First-principles data

- BCl3 adsorbed on AlN(10-10), with one F on each top Al and one H on each top N, coverage 1.08 per nm², intact: rev-vdW-DF2//r2SCAN+rVV10 (remark: not checked against measurements; at best metastable, as a reacted form is lower in r2SCAN+rVV10) adsorption energy (negative if bound) -0.38 eV